DFT results

At the vdW-DF-cx level, an I_Cl center in Cl6 Mn1 Rb2 (space group #225) (1 in 24) shows a net spin magnetic moment per cell of 12 Bohr magnetons and a highest spin moment of any atom of 2.927 Bohr magnetons.
According to r²SCAN+rVV10, a Pb_Tl center in Br6 Ge1 Sc1 Tl1 (space group #149) (1 in 6) has a net spin magnetic moment per cell of 1 Bohr magnetons and a highest spin moment of any atom of 0.116 Bohr magnetons.
At the AM05 level, a Ni_Rh center in Li1 Rh1 Sn1 Zr1 (space group #216) (1 in 8) (remark: doubtful: the moment doesn't fit the electron count, so bands are partly filled on this k-mesh) shows a net spin magnetic moment per cell of 0.757 Bohr magnetons and a highest spin moment of any atom of 0.098 Bohr magnetons.
According to r²SCAN+rVV10, a Vac_Br^{0} center (4-fold site) in Br6 Na1 Rb2 Sc1 (space group #87) (30-atom cell) has a net spin magnetic moment per cell of 1 Bohr magnetons and a highest spin moment of any atom of 0.478 Bohr magnetons.
At the hybrid DFT (HSE06) level, a La_Ti^{0} center (site 2 of 3) in La4 Li1 O12 Ti3 (space group #2) (40-atom cell) (remark: doubtful) shows a net spin magnetic moment per cell of 1 Bohr magnetons.
At the DFT (r2SCAN) level, a Zn_Ga center (next to 1 In, 1 S and 2 Se) in a sheet of Ga1 In3 S1 Se3 (1 in 4) shows a net spin magnetic moment per cell of 1 Bohr magnetons and a highest spin moment of any atom of 0.132 Bohr magnetons.
According to SCAN, an In_Ca center in Ca2 O3 Sr1 (space group #164) (1 in 8) has a net spin magnetic moment per cell of 0.998 Bohr magnetons and a highest spin moment of any atom of 0.311 Bohr magnetons.
According to DFT-PBEsol, Ti substituting for Zr in Zr2MoB6 (space group P6/mmm) (1 in 12) (remark: doubtful: the cells may be in different spin or electronic states, so their differences needn't come from the stated change) has a net spin magnetic moment per cell of 2.505 Bohr magnetons.
According to r²SCAN+D4, a Vac_Br^{0} center in HgC4N2H4Br2 (space group #12) (26-atom cell) has a net spin magnetic moment per cell of 1 Bohr magnetons and a highest spin moment of any atom of 0.359 Bohr magnetons.
At the r²SCAN+D4 level, a Cd_Te^{0} center (site 6 of 6) in Cd1 Hg1 Te2 (space group #156) (36-atom cell) (remark: doubtful) shows a net spin magnetic moment per cell of 0.444 Bohr magnetons and a highest spin moment of any atom of 0.054 Bohr magnetons.
At the r²SCAN+rVV10 level, a Pd_Te center (6-fold site) in O9 Te4 (space group #148) (1 in 8) shows a net spin magnetic moment per cell of 1.999 Bohr magnetons and a highest spin moment of any atom of 0.262 Bohr magnetons.
According to DFT (r2SCAN), a Vac_Cs^{0} center in Cs2 F6 Pb1 (space group #164) (27-atom cell) has a net spin magnetic moment per cell of 1 Bohr magnetons and a highest spin moment of any atom of 0.110 Bohr magnetons.